1. CaCuGe2 (Cmcm): r2SCAN plasma energy 4.87 eV, Fermi velocity v$_F$ (rms) 7.87 ×10⁵ m/s, electrical resistivity times electron MFP 17.6 ×10⁻¹⁶ Ω m², plasma frequency along the direction where it is lowest 1.98 eV, maximum plasma frequency 5.83 eV, resistivity × MFP along the best axis 12.6 ×10⁻¹⁶ Ω m²
2. tetragonal YbPb (P4/mmm): r2SCAN unscreened free-electron (Drude) plasma energy 5.04 eV, smallest principal Drude plasma energy ħω_p 3.22 eV, lowest-energy plasmon 12.68 eV, plasmonic quality factor −ε$_1$/ε$_2$ at 633 nm 0.76, fraction of incident sunlight absorbed by an opaque specimen 35 %, visible light transmittance of a 10 nm film 36 %
3. C16H32CoN2O16P4 (P-1): r²SCAN+rVV10 asymptotic Curie temperature -0.27 K
4. CdPuO2(TeO3)2 (C2/m): r²SCAN+rVV10 closest Pu–O contact distance 1.76 Å, closest Te–O contact distance 1.85 Å, closest Cd–O contact distance 2.22 Å